{"formula": "A-type La2O3", "case": "oxygen-site vacancy next to silicon at the lanthanum position (VO–SiLa), charge +2, spin 1/2, on the O site with 6 La at a mean 2.73 Å, about Cs symmetry, nucleus: La with 7 O at 2.38 to 2.75 Å, 6.13 Å from the atom with the most spin", "xc": "r²SCAN on HSE06 geometries", "remark": "the isotropic part lacks core polarization", "¹³⁹La isotropic hyperfine coupling constant [MHz]": 12.6, "anisotropic ¹³⁹La hyperfine coupling constant b (A∥ = a + 2b) [MHz]": 0.23}